Calculated properties

r²SCAN+U, at the ground state's structure run on SrP2N4 (Ama2) finished: estimated E_CBM − E_5d for Eu²⁺ = 0.63 eV